compound, symmetry, case, theory, maximum long-time d-shell magnetic moment in the paramagnetic phase [μ_B], highest instantaneous on-site magnetic moment of the d electrons [μ_B]
LaPd₂F₈, C2/m, -, PBEsol+DMFT, 0.469, 1.019
AgCrTe₂(101̄0) surface, R3̄m, 4.5 Å slab, PBEsol+DMFT, 4.612, 4.658